First-principles data

We ran r²SCAN on B₄CNTi₄ in R3̄m and found that its resistivity at 300 K is 18.0 μΩ cm.
When Au₅Pd₄Sm in P4/m is calculated with r²SCAN, the resistivity at 300 K is 14.6 μΩ cm.